{"formula": "alpha-alumina", "sg": "No. 167", "case": "(Zn_Al–F_O) defect complex, charge +1, spin 1/2, about C1 symmetry, nucleus: Al with 6 O at 1.83 to 1.99 Å, 1.91 Å from the atom with the most spin", "xc": "r2SCAN on HSE06 geometries", "quadrupole coupling constant CQ(²⁷Al) [MHz]": -2.55, "∫(ρ↑ − ρ↓) dV over the atom's Voronoi cell [electrons]": -0.006}
{"formula": "bond-breaking step HCOOH* → COOH* + hydrogen adatom on molybdenum (110) with a preadsorbed (CH3)3CN density of 2.9 nm⁻²", "case": "A = 1.75 nm²", "xc": "optB88-vdW//rev-vdW-DF2", "remark": "not checked against measurements", "ΔrE for separately adsorbed species [eV]": -0.68}
{"formula": "rearranged form of bare monoclinic HfO2(001), then modified (O replaced by 2 Cl: 0.9 per nm²)", "case": "recoil ejection of HfCl from the surface, kick along the outward normal to the group HfCl as a whole, which has 4 Hf-O bonds to the surface and whose Hf lies 1.77 Å below the highest atom, 1.06 nm² cell at 0 K, one trajectory after a recoil of 20.65 eV, the departing fragment being the kicked atoms with any ligands that hung on them, less any that have broken away", "xc": "r2SCAN molecular dynamics", "remark": "may be off, as the trajectory didn't conserve energy well", "rise of the departing fragment at a time of 117.64 fs [Å]": 3.54, "rise of the departing fragment at a time of 144.55 fs [Å]": 4.03, "rise of the departing fragment at a time of 177.55 fs [Å]": 4.50, "rise of the departing fragment at a time of 222.55 fs [Å]": 5.02, "rise of the departing fragment at a time of 273.54 fs [Å]": 5.52}
{"formula": "(101) surface of α-cristobalite SiO2 with 4.9 Q³ silanols/nm²", "case": "band of the symmetric Si-C stretch of CH3 bonded to Si (mixed with the symmetric Si-O stretch of O bonded to two Si; one mode per cell) at the reacting site before the step O-SiMe3* + AlCl3 → O-AlCl2* + SiMe3Cl (earlier: SiMe3(NMe2) binds at O-H and loses NMe2 as HNMe2), simulation cell of 1.6 nm²", "xc": "r2SCAN+rVV10", "remark": "not checked against measurements; less sure, as it couples to atoms that were held", "IR band intensity per simulation cell (electric field along the surface normal) [km/mol]": 5.6}
{"formula": "CCHNH adsorbed on Co/Si-terminated CoSi2(110)", "xc": "rev-vdW-DF2", "smallest bond length between C of the adsorbate and Si of the surface [Å]": 1.87, "smallest bond length between N of the adsorbate and Si of the surface [Å]": 1.88, "smallest bond length between N of the adsorbate and Co of the surface [Å]": 2.03, "C–C bond length in the adsorbate [Å]": 1.36, "C–H bond length in the adsorbate [Å]": 1.10, "C–N bond length in the adsorbate [Å]": 1.44}
{"formula": "amorphous InZnO_x (In/Zn = 1/2)", "case": "O atom (bonded to 4 Zn; 2.85 Å from the defect) at an O vacancy holding one H (charge +1; as H on metal; the missing O was bonded to 3 In and 2 Zn; nearest metals Zn at 1.9 Å, In at 2.1 Å, In at 2.5 Å, In at 2.7 Å and Zn at 2.7 Å)", "xc": "LAK on r2SCAN geometries", "remark": "such values missed their lab check; a learned potential made the glass", "¹⁷O quadrupole coupling constant (C_Q) [MHz]": 1.59}
{"formula": "methylated silica glass (SiCOH) with three Si atoms per methyl group (simulation cell Si30C10O55H30)", "case": "reaction Si-CH3 + CH3OH → Si-OCH3 + CH4 of one molecule with one Si-CH3 bond, 3-bond average, typical sites", "xc": "r2SCAN+rVV10", "remark": "this method missed its lab check on reaction energies; the glass is a bond-switching model", "E(reacted glass) + E(gas-phase by-product) − E(pristine glass) − E(gas-phase reactant) [eV]": -1.27}
{"formula": "amorphous multicomponent oxide with In, Ga and Zn cations in a mole ratio of 4:1:1", "case": "O atom (bonded to 3 In; 3.83 Å from the defect) at an O vacancy (charge +2; the missing O was bonded to 3 In; nearest metals In at 2.3 Å, In at 2.4 Å, In at 2.8 Å, In at 3.6 Å and In at 3.6 Å)", "xc": "r2SCAN", "remark": "not checked against measurements; a learned potential made the glass; includes a lasting rearrangement of the glass; without the cell's charged background, about 0.2 eV higher per unit of positive charge; with the core hole its sign may differ", "O 1s binding energy shift without final-state effects, relative to the O average in the defect-free film [eV]": -0.07, "initial-state oxygen 1s core-electron binding energy minus that of the same atom without the defect [eV]": 0.33}